Task: estimate the DD-RSH-CAM result for the potassium aluminum fluoride KAlF4 (P4/mbm, No. 127).
Answer: calculated DD-RSH-CAM Eg(min. direct) − Eg(fundamental) 0.04 eV

Q: What does DD-RSH-CAM with spin-orbit coupling give for LaGeSbO6 (P312, No. 149)?
A: The calculated DD-RSH-CAM Eg(min. direct) − Eg(fundamental) is 0.14 eV.

Task: estimate the DD-RSH-CAM with spin-orbit coupling result for the calcium zirconium oxide Ca2ZrO4 (Pbam, No. 55).
Answer: calculated DD-RSH-CAM Eg(min. direct) − Eg(fundamental) 0.00 eV

Q: What does DD-RSH-CAM with spin-orbit coupling give for the barium scandium oxide Ba2Sc2O5 (Pbam, No. 55)?
A: The calculated DD-RSH-CAM Eg(min. direct) − Eg(fundamental) is 0.14 eV.

Q: What does DD-RSH-CAM give for calcite-type ScBO3 (R-3c)?
A: The calculated DD-RSH-CAM Eg(min. direct) − Eg(fundamental) is 0.03 eV.

Task: estimate the DD-RSH-CAM with spin-orbit coupling result for Ga2GeTe (I-42d, No. 122).
Answer: calculated DD-RSH-CAM Eg(min. direct) − Eg(fundamental) 0.00 eV

Q: What does DD-RSH-CAM with spin-orbit coupling give for SrZrTeO6 (P312, No. 149)?
A: The calculated DD-RSH-CAM Eg(min. direct) − Eg(fundamental) is 0.06 eV.

Task: estimate the DD-RSH-CAM with spin-orbit coupling result for the cadmium zinc sulfide CdZn2S3 (Cc, No. 9).
Answer: calculated DD-RSH-CAM Eg(min. direct) − Eg(fundamental) 0.00 eV

Task: estimate the DD-RSH-CAM with spin-orbit coupling result for In2(CN2)3 (R-3c, No. 167).
Answer: calculated DD-RSH-CAM Eg(min. direct) − Eg(fundamental) 0.00 eV

Task: estimate the DD-RSH-CAM result for thortveitite (Sc2Si2O7) (C2/m).
Answer: calculated DD-RSH-CAM Eg(min. direct) − Eg(fundamental) 0.11 eV

Task: estimate the DD-RSH-CAM with spin-orbit coupling result for chalcopyrite LiGaTe2.
Answer: calculated DD-RSH-CAM Eg(min. direct) − Eg(fundamental) 0.19 eV

Q: What does DD-RSH-CAM with spin-orbit coupling give for the indium aluminum phosphide InAl2P3 (Cc, No. 9)?
A: The calculated DD-RSH-CAM Eg(min. direct) − Eg(fundamental) is 0.21 eV.

Task: estimate the DD-RSH-CAM with spin-orbit coupling result for chalcopyrite BeSnP2.
Answer: calculated DD-RSH-CAM Eg(min. direct) − Eg(fundamental) 0.06 eV

Task: estimate the DD-RSH-CAM with spin-orbit coupling result for cubic Lu2Ge2O7.
Answer: calculated DD-RSH-CAM Eg(min. direct) − Eg(fundamental) 0.08 eV

Task: estimate the DD-RSH-CAM result for the scandium sulfide Sc2S3 (R-3, No. 148).
Answer: calculated DD-RSH-CAM Eg(min. direct) − Eg(fundamental) 0.02 eV

Task: estimate the DD-RSH-CAM with spin-orbit coupling result for ZnBeO2 (I-42d).
Answer: calculated DD-RSH-CAM Eg(min. direct) − Eg(fundamental) 0.00 eV

Q: What does DD-RSH-CAM with spin-orbit coupling give for anti-Ruddlesden–Popper Ca4Bi2O?
A: The calculated DD-RSH-CAM Eg(min. direct) − Eg(fundamental) is 0.34 eV.

Q: What does DD-RSH-CAM with spin-orbit coupling give for Ag2CdSiTe3Se (Cm, No. 8)?
A: The calculated DD-RSH-CAM Eg(min. direct) − Eg(fundamental) is 0.00 eV.

Q: What does DD-RSH-CAM with spin-orbit coupling give for Cd4ZnTe5 (I-4)?
A: The calculated DD-RSH-CAM Eg(min. direct) − Eg(fundamental) is 0.00 eV.

Task: estimate the DD-RSH-CAM with spin-orbit coupling result for tetragonal TlInTe2 (I4/mcm, No. 140).
Answer: calculated DD-RSH-CAM Eg(min. direct) − Eg(fundamental) 0.02 eV

Task: estimate the DD-RSH-CAM with spin-orbit coupling result for MgCd2Se3 (Cc).
Answer: calculated DD-RSH-CAM Eg(min. direct) − Eg(fundamental) 0.00 eV

Task: estimate the DD-RSH-CAM with spin-orbit coupling result for Cu2MgGeSe4 (Pmn21, No. 31).
Answer: calculated DD-RSH-CAM Eg(min. direct) − Eg(fundamental) 0.00 eV

Q: What does DD-RSH-CAM with spin-orbit coupling give for the lutetium tungsten oxide Lu6WO12 (R-3, No. 148)?
A: The calculated DD-RSH-CAM Eg(min. direct) − Eg(fundamental) is 0.07 eV.

Q: What does DD-RSH-CAM give for rhombohedral Al4C3?
A: The calculated DD-RSH-CAM Eg(min. direct) − Eg(fundamental) is 0.74 eV.